Simulation summary

## otherwise Br-covered Si(001)-2×1, reaction AsH3(g) → AsH2* + H* (dissociative adsorption) at the two atoms of one dimer (bare Si and bare Si), 2.36 nm² cell
transition-state theory on RPBE//r2SCAN+rVV10 results
remark: r2SCAN+rVV10 missed its lab check on barriers
log₁₀ of the first-order rate constant for reaction from the adsorbed state, in s⁻¹, at 1000 °C: 11.0